Q: What does r2SCAN+rVV10 give for RbCaBrCl2 (P4mm)?
A: The energy offset between the first and second valence bands is 0.00 eV.

Task: estimate the r2SCAN+rVV10 result for Br4 Cs1 K1 Pb1 (I4mm, tetragonal).
Answer: energy offset between the first and second valence bands 1.06 eV

Q: What does DFT (r2SCAN) give for Bi4 F13 K1 (I-4, tetragonal)?
A: The energy offset between the first and second valence bands is 0.06 eV.

Q: What does r2SCAN+rVV10 give for Mg3CdSe4 (P-43m)?
A: The energy offset between the first and second valence bands is 0.00 eV.